Simulation summary

At the PET-OMat-S (machine-learned potential) level, a two-dimensional structure of ordered Hf0.5Ti0.5SSe (uniaxially strained by +1.6% along a shortest lattice vector) shows an E_strain of 1.857 meV atom⁻¹ and a 2D uniaxial stress σ (positive in tension) of 1.002 N/m.